compound; symmetry; case; method; remark; result
platinum telluride (PtTe); R-3m; (11-20) surface plane, 4.0 Å thick film; GGA-PBE; -; E_vac − E_F 4.50 eV
TaGeSi; P3212; (0001) surface, 11.2 Å film; r²SCAN; -; E_vac − E_F 4.32 eV
In₂SeS; R3m; nanosheet, 3 ML; PBE+D3(BJ); doubtful; electron affinity (EA) 5.04 eV
Sr₂Pd₃Pt intermetallic; R-3m; -; GGA-PBEsol; -; V/N 19.6 Å³ per atom